First-principles data

Task: estimate the PBE0-D3(BJ)//ωB97X-D3(BJ) result for H⁻ production by DEA to gas-phase WO₂H₂ with WO₂H as the neutral fragment (remark: not checked against measurements).
Answer: 0 K thermochemical threshold energy 2.76 eV

Task: estimate the transition-state theory on r2SCAN+rVV10 result for the reaction Ru(CO)3(tmm·H)* + H2 → Ru(CO)2(tmm·H)(H2)* + CO on amorphous Al₂O₃ surface with 7.2 OH groups per nm² after Ru(tmm)(CO)₃ reacts with O-H* to form O-Ru(CO)₃(tmm·H)* (1.11 nm² cell, gas at 10 Pa) (remark: not checked against measurements; one patch of a glass that a learned potential made; the precursor's own reaction is doubtful; the slab has a lower form; with estimated vibrations).
Answer: −k_B d ln k_des/d(1/T) of the gaseous product at 250 °C 0.20 eV, log10 of the pre-exponential of the product desorption step in s⁻¹ at 250 °C 13.4 and base-10 logarithm of the product desorption rate constant in s⁻¹ at 250 °C 11.5

Q: What does r²SCAN give for an O atom (bonded to 2 In and 2 Zn; 3.76 Å from the defect) at interstitial H (charge +1; as a hydroxyl; nearest metals In at 2.6 Å, In at 2.6 Å, Ga at 2.8 Å, Zn at 3.4 Å and In at 3.5 Å) in underdense amorphous InGaZnO₄ of density 4.75 g/cm³ (remark: such values missed their lab check; a learned potential made the glass)?
A: The ¹⁷O quadrupolar coupling constant C_Q is 2.54 MHz and the EFG tensor asymmetry is 0.83.

Q: What does r2SCAN+rVV10 give for a tetragonal BaTiO₃(001) thin film (space group P4mm) with silver (001) top and bottom electrodes shorted together (17 cation planes thick, ending in BaO, fcc Ag strained to fit the film, abrupt single-domain model) (remark: the same calculation in HSE06 missed its lab check; sensitive to the k-mesh)?
A: The E_C − E_F at the interface that the polarisation points away from is 1.25 eV, the Schottky barrier for electrons Φ_Bn (P toward the contact) is 0.49 eV, the hole Schottky barrier height with polarization pointing away from the interface is 0.96 eV and the E_F − E_V at the interface that the polarisation points towards is 1.72 eV.

Task: estimate the rev-vdW-DF2 result for 1L HfSe₂ on 1L ZrSe₂ in parallel orientation with AbC BcA registry (sites lettered from the bottom, anions in capitals, strained to a common lattice) (remark: not checked against measurements).
Answer: potential step ΔV (upper minus lower vacuum) 25.1 mV, interlayer shear mode (SM) frequency for rigid layers 8.9 cm⁻¹ and interlayer breathing mode of rigid layers 28.8 cm⁻¹

Task: estimate the ωB97M-V/SMD//B3LYP-D4 with no outer waters result for aqueous [VOF2(H2O)3] (distorted octahedral, doublet).
Answer: intrinsic atomic orbital partial charge on vanadium 1.48 e, IAO atomic charge averaged over the F ligands -0.67 e, q_IAO(O_oxo) -0.58 e, average intrinsic atomic orbital (IAO) charge per coordinated water molecule 0.15 e, IAO charge on the most positive H 0.440 e and V spin population 1.08

Task: estimate the CCSD(T)//ωB97X-D3(BJ) result for gaseous HfI3 (name: hafnium triiodide) (remark: not checked against measurements; a ground state's spin is unsure).
Answer: EA_adiab 1.45 eV

Q: What does LAK on r2SCAN geometries give for a Ga atom (neighbours O at 1.85, 1.86 and 1.86 Å; nearest metal In at 2.89 Å; 1.96 Å from the defect) with the most spin in its sphere at an O vacancy holding one H (charge 0; as H on metal; the missing O was bonded to 1 In, 2 Ga and 1 Zn; nearest metals In at 1.8 Å, Ga at 2.0 Å, Zn at 2.2 Å, Ga at 2.5 Å and Ga at 3.5 Å) in a-InGaZnO (In:Ga:Zn = 3:2:1) (remark: a learned potential made the glass; it may ionize in a larger cell; this form is never the stable one in HSE06)?
A: The s-like net spin within the atom's PAW radius is 0.067 electrons, the p-orbital spin population in the atom's PAW sphere is 0.078 electrons and the local d spin magnetization in the PAW sphere is 0.008 electrons.

Task: estimate the r2SCAN+rVV10 result for the reaction GeH3Cl(g) → GeH3* + Cl* (dissociative adsorption) at the two atoms of one dimer (bare Si and bare Si) on otherwise H-covered Si(001)-2×1 (2.36 nm² cell) (remark: this method missed its lab check on barriers).
Answer: reaction barrier with respect to the adsorbed initial state 0.12 eV, E_TS relative to the separated reactants -0.43 eV and E_a,rev 2.44 eV

Q: What does DLPNO-CCSD(T)/CBS//B3LYP-D4 plus ωB97M-V/SMD solvation give for the aqueous cleavage of the Si-Cl bond of SiCl2(OH)-Cl by OH⁻ (3 further explicit waters, etchant at 1 mol/L, an alternative to the lowest path found, direct path with no adduct) (remark: this method missed its lab check)?
A: The largest free energy barrier at 25 °C measured from the reactants or any preceding minimum is 78.6 kJ/mol.

Q: What does PBEsol ΔSCF on r2SCAN geometries give for Au on Si's site in beta-Si3N4 [P63/m] (charge -1, atom: N with 2 Si at 1.65 Å and 1 Au at 2.22 Å, 2.2 Å from the defect) (remark: such values missed their lab check; the ground state's spin is unsure)?
A: The N 1s BE shift referenced to the same crystallographic site in the pristine host is -2.21 eV and the N 1s core-level binding energy shift relative to the average over N sites in the perfect crystal is -2.12 eV.

Q: What does RPBE//r2SCAN+rVV10 give for the reaction F* + BF2* → BF3 (ligand's removal by a reducing agent's fragment; following BF3 → BF2* + F*; the grafted B is bonded to two Mo of the surface) on bare Mo(110) facet (1.12 nm² cell) (remark: not checked against measurements)?
A: The activation energy barrier (E_a) is 0.37 eV and the reverse reaction barrier relative to the adsorbed product state is 0.39 eV.

Q: What does rev-vdW-DF2//r2SCAN+rVV10 give for the reaction Hf* + F* + Zn(C2H5)2(g) → Hf(C2H5)* + ZnF(C2H5)(g) at a top Hf atom (originally bonded to 5 F and 1 O) on a-HfO₂ surface, F surface density 6.7 nm⁻² (1.19 nm² cell) (remark: not checked against measurements; one patch of a glass that a learned potential made; the surface is metastable, as it has a lower form)?
A: The ligand uptake energy (negative = exothermic) is 1.02 eV.

Task: estimate the HISS result for a regular Al-O bond near the interface of amorphous HfO2 on amorphous Al2O3 (0.3 Å into the amorphous Al2O3 from interface 2, total charge 0, reaction: among the atoms of Al-O + H2, a step that breaks H-H and forms Hf-H, Hf-H and O-H) (remark: one path at one site in one model; a more direct path may be much lower; not checked against measurements).
Answer: energy of the transition state with respect to the neutral site plus free H₂ 2.00 eV

Q: What does HSE06-D3(BJ)//r2SCAN+rVV10 give for the reaction Cl* + H* → HCl(g) (recombinative desorption) at neighbouring atoms of two dimers in one row (Si-Cl and Si-H) on otherwise clean Si(001)-2×1 with one P atom replacing the atom at the nearest equivalent top site not bonded to the site (2.36 nm² cell) (remark: r2SCAN+rVV10 missed its lab check on barriers; a lower path may exist; no saddle was found)?
A: The activation energy barrier (E_a) is 2.74 eV.

Task: estimate the HSE06 on r2SCAN geometries result for an O atom (bonded to 3 Ga and 1 Zn; 2.67 Å from the defect) at an O vacancy holding one H (charge -1; as H on metal; the missing O was bonded to 3 Ga; nearest metals Ga at 1.5 Å, Ga at 1.7 Å, Ga at 2.1 Å, Ga at 3.2 Å and Ga at 3.4 Å) in amorphous Ga-Zn-O with Ga:Zn = 5:1 (remark: such values missed their lab check; a learned potential made the glass; metals trap two of the electrons, and in HSE06 such forms are almost never as stable as charge +1).
Answer: ¹⁷O quadrupolar coupling constant C_Q 4.43 MHz

Q: What does CCSD(T)//ωB97X-D3(BJ) give for the gas-phase reaction e + ZnBr → Br⁺ + Zn + 2e (remark: not checked against measurements)?
A: The 0 K thermochemical threshold energy is 13.28 eV.

Task: estimate the r2SCAN+rVV10//rev-vdW-DF2 result for cyclo[CH(SiH)CHCHCHCH]* → cyclo[CH(Si)CHCHCHCH]* + H* on the Si-terminated (110) surface of Mo₃Si (remark: not checked against measurements).
Answer: reaction energy for separately adsorbed reactants and products 0.22 eV

Q: What does LAK on r2SCAN geometries give for an O atom (bonded to 4 In; 3.15 Å from the defect) at an O vacancy (charge 0; the missing O was bonded to 2 In, 1 Ga and 1 Zn; nearest metals Ga at 1.3 Å, In at 2.0 Å, In at 2.4 Å, Zn at 2.5 Å and In at 3.5 Å) in a-InGaZnO (In:Ga:Zn = 4:1:1) (remark: such values missed their lab check; a learned potential made the glass)?
A: The ¹⁷O quadrupolar coupling constant C_Q is -2.28 MHz.

Q: What does LC-ωPBE-D3(BJ)/SMD//B3LYP-D4 with no outer waters give for the conversion of singlet octahedral [CdCl(H₂O)₅]⁺ to singlet trigonal bipyramidal [CdCl(H₂O)₄]⁺ in aqueous solution (balanced by liquid water) (remark: not checked against measurements)?
A: The standard-state Gibbs free energy change (25 °C) is -2.1 kJ/mol.

Q: What does ωB97M-V/SMD//B3LYP-D4 give for the second intermediate formed during Si–N scission of Si(NH₂)₂F-NHSiH₃ (Si3N4 cluster model) by aqueous NH₃ (3 further explicit waters, etchant at 1 mol/L, associative path; at this point: adduct)?
A: The Si(central)–N(leaving) Wiberg index is 0.73, the IAO atomic charge at the Si centre is 1.80 e, the intrinsic atomic orbital (IAO) charge of the departing nitrogen is -1.19 e and the Si–O Wiberg index for the newly created bond is 0.74.

Q: What does transition-state theory on r2SCAN+rVV10 (no better than guessing on published processes) give for the initial uptake of MoCl5 after the inhibitor (dimethylamino)trimethylsilane (100 Pa; a layer with a one-molecule gap in each cell wherever it stays) on TiN(111), with a full layer of NH in the places of the next N versus amorphous SiO2 with 4.1 OH per nm² (precursor at 10 Pa) (remark: this method missed its lab check on sticking probabilities; first steps on ideal surfaces, not a film's selectivity; one patch of a glass that a learned potential made; the slab has a lower form; this approach missed its lab check on selectivity)?
A: The log10 of the uptake rate on NH-covered TiN over that on SiO2 (250 °C) is 6.2.

Q: What does CCSD(T)//ωB97X-D3(BJ) give for dissociative electron capture by gaseous ReO₃Cl to give ReO₂Cl⁻ and atomic oxygen (remark: not checked against measurements; a large triples correction)?
A: The 0 K thermochemical threshold energy is 3.51 eV.

Q: What does r2SCAN with HSE06 band edges give for an arsenic-for-scandium substitution in Al₇N₈Sc [No. 8] (an ordered alloy) (remark: a further charge may be stable)?
A: The highest stable charge state is 2 e and the q_min (lowest stable charge state) is -2 e.